First-principles data

the (001) AuCsTe surface in No. 51 (14.5 Å film) was studied in r2SCAN+D4+SOC (remark: doubtful: it includes the strain energy of another functional's geometry), where its surface energy equals 0.14 J/m2.

Within HISS+SOC, the (11-20) Al<sub>3</sub>InP<sub>2</sub>Sb<sub>2</sub> surface in No. 156 (4.2 Å film) (remark: doubtful: it includes the strain energy of another functional's geometry) is found to have a surface energy of 0.53 J/m2.